BaSr2AlO4F (space group I4/mcm), at 300 K by DFT-r2SCAN → 3rd-order/2nd-order force ratio in percent for thermal displacements with classical statistics 16, percentage contribution of four-phonon processes to the scattering of heat-carrying phonons 9, tunnelling contribution as a percentage of thermal conductivity 9
Y2Si2O7 (space group P21/m), at 300 K by DFT-r2SCAN → 3rd-order/2nd-order force ratio in percent for thermal displacements with classical statistics 13, percentage contribution of four-phonon processes to the scattering of heat-carrying phonons 4, tunnelling contribution as a percentage of thermal conductivity 5